Simulation summary

r2SCAN+rVV10 predicts that a surface Si atom (bonded to 3 Si, and to Ti of the adsorbate; 0.1 Å below the adsorbate-free surface's top heavy atom; one of 2 alike) beside intact adsorbed Ti(NMe2)4 on p(2×2) asymmetric-dimer reconstruction of clean Si(100) (surface concentration Γ = 0.85 nm⁻²) (remark: partly dissociated, with a bond stretched by over 18%) has a shortest bond length Si-Si of 2.35 Å, a longest bond length Si-Si of 2.38 Å and a bond length Si-Ti (to the adsorbate) of 3.03 Å.